{"formula": "LiPbH3", "sg": "Pm-3m", "case": "on the lattice of LiBaH3", "xc": "HSE06", "computed lowest direct bandgap [eV]": 2.525}
{"formula": "ordered W0.5Mo0.5S2", "case": "two-dimensional (2D) nanosheet, on the lattice of WMoSe4", "xc": "PBE", "ionization potential (IP) [eV]": 5.57}
{"formula": "AgFeO2", "sg": "R-3m", "case": "+4.5% uniaxial strain along [1-100], other dimensions held", "xc": "WC", "average DOS within approximately ±0.2 eV of the Fermi level [states/eV per atom]": 0.780, "average Fermi velocity [10⁵ m/s]": 1.307, "spin polarization near the Fermi level [%]": -89.27, "maximum atom-resolved spin moment [μB]": 0.994}
{"formula": "Sr2AgO4", "sg": "I4/mmm", "case": "+1.5% uniaxial strain along [100], other dimensions held", "xc": "PBE", "E_strain [meV atom⁻¹]": 1.790, "stress along the uniaxial loading direction (positive for tension) [GPa]": 2.757}
{"formula": "Pb3Sb", "sg": "Pmmm", "xc": "PBEsol", "average DOS within approximately ±0.2 eV of the Fermi level [states/eV per atom]": 0.567}
{"formula": "ScVC2", "sg": "R-3m", "case": "+0.75% biaxial strain in the (0001) plane", "xc": "PBEsol", "computed band gap [eV]": 0.00}
{"formula": "YInN2", "sg": "P4/nmm", "case": "-0.75% biaxial strain in the (001) plane", "xc": "PBE", "lattice strain Δd/d0 of the (001) planes [%]": 0.600}
{"formula": "ordered PbS0.2Te0.8", "sg": "R3m", "xc": "PBE", "computed lowest direct bandgap [eV]": 0.948}